## K2SeCl4 in I4/mmm, #139
r2SCAN+rVV10 results
energy of formation: -1.50 eV per atom

## Ba4Ir3Si20 in Pm-3n, #223
r²SCAN results
density: 5.02 g/cm³
energy above competing phases: 76 meV/atom
cohesive energy: 4.89 eV/atom
states at Fermi level: 0.55 per eV per atom

## Cs3Na2Ti8O18 in Pm, #6
r²SCAN results
energy of formation: -2.98 eV per atom

## sodium ethanedioate in P21/c, #14
r2SCAN+rVV10 results
density: 2.46 g/cm³
cohesive energy: 5.31 eV/atom